DFT results

IrPt in P-6m2 was studied in DFT (r2SCAN), where its mean atomic volume equals 14.8 A^3/atom.
Within DFT-PBE, rhombohedral Ta2AlB6 in R-3m is found to have a mean atomic volume of 9.0 A^3/atom.